Simulation summary

| formula | space group | method | energy above hull [meV/atom] | cohesive energy [eV/atom] | density [g/cm³] |
|---|---|---|---|---|---|
| monoclinic C₂₆H₂₀CoN₁₀S₂ | C2/m | r2SCAN+rVV10 | 224 | 5.16 | 1.64 |